Crystal  System  Method  Remark  Result
isolated slab with 8 metal-atom layers built from bulk non-polar Pbcn ZrO2 in the (001) orientation  indexing cell: 5.0 × 5.6 × 5.2 Å, adsorbates: none  r2SCAN+rVV10  not checked against measurements; the Pbcn crystal isn't quite a minimum; the film left that phase as it relaxed, and what it became depends on the search  effective coordination number in cation layer 1 (counted from the surface, mean of both faces) 4.9; effective coordination number in cation layer 2 (counted from the surface, mean of both faces) 6.4; effective coordination number in cation layer 3 (counted from the surface, mean of both faces) 6.4; effective coordination number in cation layer 4 (counted from the surface, mean of both faces) 6.4
freestanding (001)-oriented Hf0.5Zr0.5O2 thin film 6 cation layers thick, cut from the ferroelectric orthorhombic Pca2_1 phase  polar c axis, layer-by-layer Hf/Zr ordering, NH2⁻ and H⁺ adsorbed on the positive and negative faces respectively, each at 1 per 26 Å²  r2SCAN+rVV10  not checked against measurements  effective coordination number in cation layer 1 (counted from the polarization's positive face) 5.4; effective coordination number in cation layer 2 (counted from the polarization's positive face) 6.8; effective coordination number in cation layer 3 (counted from the polarization's positive face) 6.8; effective coordination number in cation layer 4 (counted from the polarization's positive face) 6.8; effective coordination number in cation layer 5 (counted from the polarization's positive face) 6.7; effective coordination number in cation layer 6 (counted from the polarization's positive face) 5.7
freestanding (111)-oriented HfO2 thin film 5 cation layers thick, cut from the ferroelectric orthorhombic Pca2_1 phase  polar axis: c, adsorbed H2O: 4 per face, cell area: 45 Å²  r2SCAN+rVV10  not checked against measurements  effective coordination number in cation layer 1 (counted from the polarization's positive face) 6.4; effective coordination number in cation layer 2 (counted from the polarization's positive face) 6.6; effective coordination number in cation layer 3 (counted from the polarization's positive face) 6.6; effective coordination number in cation layer 4 (counted from the polarization's positive face) 6.6; effective coordination number in cation layer 5 (counted from the polarization's positive face) 6.6